{"formula": "Cs2Se3SnTeZn", "sg": "#8", "xc": "WC", "remark": "doubtful: it includes the strain energy of another functional's geometry", "energy of mixing from Cs2ZnSnTe4 and Cs2ZnSnSe4 in the I-42m structure [meV/atom]": 7.390}